Computed values

DFT-r2SCAN run on Ac4Rh3 (C2/m) finished: states at the Fermi level per eV per atom of its element (Ac 6d) = 0.60, states at the Fermi level per eV per atom of its element (Ac 5f) = 0.093, states at the Fermi level per eV per atom of its element (Rh 4d) = 0.19
DFT-r2SCAN run on LaFeC2 (Cc) finished: states at the Fermi level per eV per atom of its element (La 5d) = 0.041, states at the Fermi level per eV per atom of its element (La 4f) = 0.010, states at the Fermi level per eV per atom of its element (Fe 3d) = 0.10, states at the Fermi level per eV per atom of its element (C 2p) = 0.020
DFT-r2SCAN run on Fe3Ir (R-3m) finished: states at the Fermi level per eV per atom of its element (Fe 3d) = 0.31, states at the Fermi level per eV per atom of its element (Ir 5d) = 0.37
DFT-r2SCAN run on Na2Pd6P (Fm-3m) finished: states at the Fermi level per eV per atom of its element (Pd 4d) = 0.18, states at the Fermi level per eV per atom of its element (P 3p) = 0.38
DFT-r2SCAN run on Sr2YCu3O7 (Pmmm) finished: states at the Fermi level per eV per atom of its element (Sr 4d) = 0.013, states at the Fermi level per eV per atom of its element (Y 4d) = 0.009, states at the Fermi level per eV per atom of its element (Cu 3d) = 0.34, states at the Fermi level per eV per atom of its element (O 2p) = 0.16
DFT-r2SCAN run on CuGa3 (Immm) finished: states at the Fermi level per eV per atom of its element (Cu 3d) = 0.099, states at the Fermi level per eV per atom of its element (Ga 4s) = 0.074, states at the Fermi level per eV per atom of its element (Ga 4p) = 0.30
r2SCAN+rVV10 run on La6Ge2TeSe3 (C2/m) finished: states at the Fermi level per eV per atom of its element (Se 4p) = 0.046
DFT-r2SCAN run on Ca2Pt3Al9 (C2/c) finished: states at the Fermi level per eV per atom of its element (Ca 3d) = 0.24, states at the Fermi level per eV per atom of its element (Pt 5d) = 0.067, states at the Fermi level per eV per atom of its element (Al 3p) = 0.12